Computed values

## silicon (Si), complex formed by the chlorine interstitial and a substitutional sulfur impurity, charge 0, spin 1/2, about Cs symmetry, nucleus: S with 2 Si at 2.18 Å, part of the defect, 3.28 Å from the atom with the most spin
DD-PBE0 on HSE06 geometries results
net spin within the atom's Voronoi cell: 0.020 electrons